[r2SCAN-D4//ωB97X-D3(BJ)] process WHF(g) + e⁻ → WH(g) + F⁺(g) + 2e⁻ (remark: not checked against measurements): thermochemical threshold Eth(0 K) = 23.20 eV